Computed values

At the DFT-LDA level, hexagonal Y3Al4Ge2 (space group No. 189) shows a cell volume per atom of 19.2 Å3/atom.
At the BEEF-vdW level, tetragonal La2TaNb3Ru6 (space group No. 107) shows a cell volume per atom of 18.3 Å3/atom.
According to r2SCAN meta-GGA, tetragonal aluminum phosphide (space group No. 136) has a cell volume per atom of 21.4 Å3/atom.
At the SOGGA level, orthorhombic Pt3Zn2Al (space group No. 65) shows a cell volume per atom of 14.0 Å3/atom.
According to optPBE-vdW, Pb2ClF5 (space group I4mm) has a cell volume per atom of 25.3 Å3/atom.
According to r2SCAN meta-GGA, BeZn2Te3 (space group P3m1) (at 1 GPa) has a cell volume per atom of 26.1 Å3/atom.
At the r²SCAN+rVV10 level, cubic LiTiRhPb (space group No. 216) shows a cell volume per atom of 15.9 Å3/atom.
According to SevenNet-0 (machine-learned potential), tetragonal zinc silicon nitride (space group No. 122) (pressure: 2.5 GPa) has a cell volume per atom of 10.4 Å3/atom.